Calculated properties

PBEsol gives Sr₂HgAsSb (Cmc2₁) a volume of 30.1 Å³ per atom. EAM (force field) gives ZrFeNi₃Pd (R3m) a volume of 13.3 Å³ per atom.